First-principles data

Within PBE+D3(BJ), 1T-hafnium(IV) selenide (+1.5% biaxial strain in the (0001) plane) (remark: without LO-TO splitting) is found to have a highest zone-center phonon frequency of 211 cm⁻¹. Within DFT-PBEsol, Sr2CaGa3Sn3H3 (space group R3) (remark: without LO-TO splitting) is found to have a highest zone-center phonon frequency of 1217 cm⁻¹. auricupride (AuCu3) (+2% uniaxial strain along [001]) was studied in DFT-PBEsol (remark: without LO-TO splitting), where its highest zone-center phonon frequency equals 225 cm⁻¹. Within PBE+D3(BJ), TaNbW2S4Se4 (space group P-6m2) (remark: without LO-TO splitting) is found to have a highest zone-center phonon frequency of 401 cm⁻¹. Within MACE-MPA-0 (machine-learned potential), Ti7IrSi8 (space group Pm) (remark: without LO-TO splitting) is found to have a highest zone-center phonon frequency of 388 cm⁻¹. Within optB88-vdW, InGaS2 (space group P-3m1) (remark: without LO-TO splitting) is found to have a highest zone-center phonon frequency of 315 cm⁻¹. ordered CdS0.5Se0.5 (space group P3m1) was studied in PET-MAD-S 1.6 (machine-learned potential) (remark: without LO-TO splitting), where its highest zone-center phonon frequency equals 260 cm⁻¹. Within PET-OMat-S (machine-learned potential), Co2PtNi2 (space group R3m) (remark: without LO-TO splitting) is found to have a highest zone-center phonon frequency of 275 cm⁻¹.